Computed values

## CaH2O2, sheet
GGA-PBE results
wavenumber of the lowest-lying optical phonon at the Brillouin zone centre (negative if imaginary): 233.4 cm^-1

## niobium monoarsenide (NbAs) in I41md, +3.6% uniaxial strain along [001]
GGA-PBE results
remark: doubtful: the k-mesh, or the interpolation on it, may be too coarse
wavenumber of the lowest-lying optical phonon at the Brillouin zone centre (negative if imaginary): 139.4 cm^-1

## Cd2SeTe in P3m1, -1.5% biaxial strain in the (0001) plane
GGA-PBE results
wavenumber of the lowest-lying optical phonon at the Brillouin zone centre (negative if imaginary): 30.07 cm^-1

## CaC2-type barium dicarbide
CHGNet 0.3.0 (machine-learned potential) results
wavenumber of the lowest-lying optical phonon at the Brillouin zone centre (negative if imaginary): 123.6 cm^-1

## InAlSe3 in R-3
SevenNet-0 (machine-learned potential) results
wavenumber of the lowest-lying optical phonon at the Brillouin zone centre (negative if imaginary): 35.15 cm^-1

## Sc2InN3 in P-3m1, -2% biaxial strain in the (10-10) plane
GGA-PBEsol results
wavenumber of the lowest-lying optical phonon at the Brillouin zone centre (negative if imaginary): 81.87 cm^-1
mean electronic dielectric constant ε∞: 9.622
zero-frequency electronic refractive index (directional average): 3.102

## ordered W0.5Mo0.5SSe in P3m1
GFN1-xTB (tight binding) results
wavenumber of the lowest-lying optical phonon at the Brillouin zone centre (negative if imaginary): 21.77 cm^-1

## B2NP in R3m, +0.75% biaxial strain in the (0001) plane
PET-OMAD-S (machine-learned potential) results
wavenumber of the lowest-lying optical phonon at the Brillouin zone centre (negative if imaginary): 290.9 cm^-1

## L12 Pd3Sn, +1% uniaxial strain along [111], other dimensions held
MACE-MPA-0+D3(BJ) (machine-learned potential) results
wavenumber of the lowest-lying optical phonon at the Brillouin zone centre (negative if imaginary): 111.8 cm^-1

## γ-VH2 in Fm-3m
GGA-PBEsol results
wavenumber of the lowest-lying optical phonon at the Brillouin zone centre (negative if imaginary): 1203 cm^-1

## NbAs2O6 in Pbca
SevenNet-l3i5 (machine-learned potential) results
wavenumber of the lowest-lying optical phonon at the Brillouin zone centre (negative if imaginary): -229.3 cm^-1

## CaMnCo10 in P6/mmm
PET-OMat-S (machine-learned potential) results
wavenumber of the lowest-lying optical phonon at the Brillouin zone centre (negative if imaginary): 48.11 cm^-1

## GaSbSeTe2, sheet, on the lattice of InSbSeTe2
GGA-PBEsol results
wavenumber of the lowest-lying optical phonon at the Brillouin zone centre (negative if imaginary): -28.12 cm^-1

## anhydrous magnesium chloride (MgCl2) in Pnnm
SevenNet-0 (machine-learned potential) results
wavenumber of the lowest-lying optical phonon at the Brillouin zone centre (negative if imaginary): 41.19 cm^-1

## TiCu in P4/nmm, -3% biaxial strain in the (001) plane
EAM (force field) results
wavenumber of the lowest-lying optical phonon at the Brillouin zone centre (negative if imaginary): 167.1 cm^-1

## Ta2TiNbV2C4 in Pm
MACE-MPA-0 (machine-learned potential) results
wavenumber of the lowest-lying optical phonon at the Brillouin zone centre (negative if imaginary): 113.8 cm^-1

## ScGa5N6 in Cm
GFN1-xTB (tight binding) results
wavenumber of the lowest-lying optical phonon at the Brillouin zone centre (negative if imaginary): 71.46 cm^-1

## GeC2O6 in C2
GGA-PBE results
wavenumber of the lowest-lying optical phonon at the Brillouin zone centre (negative if imaginary): 149.1 cm^-1

## ordered Hf0.5Zr0.5O2 in P-4m2, +1.6% biaxial strain in the (001) plane
GGA-PBEsol results
wavenumber of the lowest-lying optical phonon at the Brillouin zone centre (negative if imaginary): 49.14 cm^-1
mean electronic dielectric constant ε∞: 5.388

## YSc4AlN6 in C2
SevenNet-l3i5 (machine-learned potential) results
wavenumber of the lowest-lying optical phonon at the Brillouin zone centre (negative if imaginary): 126.3 cm^-1

## BaIn2 in P4/nmm, -3% uniaxial strain along [110]
r²SCAN results
wavenumber of the lowest-lying optical phonon at the Brillouin zone centre (negative if imaginary): 49.60 cm^-1

## Ba2TiSnO6 in P4/mmm
GGA-PBEsol results
wavenumber of the lowest-lying optical phonon at the Brillouin zone centre (negative if imaginary): -234.0 cm^-1
mean electronic dielectric constant ε∞: 5.488
zero-frequency electronic refractive index (directional average): 2.343
birefringence (ne − no): -0.031

## ordered Ga0.5In0.5P0.5Sb0.5 in Pmm2
PET-OMAD-S (machine-learned potential) results
wavenumber of the lowest-lying optical phonon at the Brillouin zone centre (negative if imaginary): 56.40 cm^-1

## CaMgS2 in R-3m
MACE-MPA-0 (machine-learned potential) results
wavenumber of the lowest-lying optical phonon at the Brillouin zone centre (negative if imaginary): 162.2 cm^-1

## Ga4P3Sb in R3m, on the lattice of In4P3Sb
GFN1-xTB (tight binding) results
wavenumber of the lowest-lying optical phonon at the Brillouin zone centre (negative if imaginary): 41.35 cm^-1

## Sc3AlIn2N6 in P31m
r²SCAN results
wavenumber of the lowest-lying optical phonon at the Brillouin zone centre (negative if imaginary): 133.2 cm^-1
mean electronic dielectric constant ε∞: 6.034
zero-frequency electronic refractive index (directional average): 2.457

## GaAlN2 in P4/mmm
GGA-PBEsol results
wavenumber of the lowest-lying optical phonon at the Brillouin zone centre (negative if imaginary): 224.4 cm^-1

## NbSiC2 in P3m1
SevenNet-0 (machine-learned potential) results
wavenumber of the lowest-lying optical phonon at the Brillouin zone centre (negative if imaginary): 66.97 cm^-1

## ordered Sc0.5In0.5N in R-3m, +3% biaxial strain in the (10-10) plane
GGA-PBEsol results
wavenumber of the lowest-lying optical phonon at the Brillouin zone centre (negative if imaginary): 97.82 cm^-1

## B4 magnesium monoxide, -1% biaxial strain in the (10-10) plane
rigid-ion Morse (force field) results
wavenumber of the lowest-lying optical phonon at the Brillouin zone centre (negative if imaginary): 160.5 cm^-1

## ordered Ge0.75Si0.25 in P-4m2, -1% biaxial strain in the (100) plane
PET-MAD-S 1.6 (machine-learned potential) results
wavenumber of the lowest-lying optical phonon at the Brillouin zone centre (negative if imaginary): 91.59 cm^-1

## MoSSe in P63mc, +1.5% biaxial strain in the (0001) plane
PBE+D3(BJ) results
wavenumber of the lowest-lying optical phonon at the Brillouin zone centre (negative if imaginary): 31.27 cm^-1
mean electronic dielectric constant ε∞: 13.92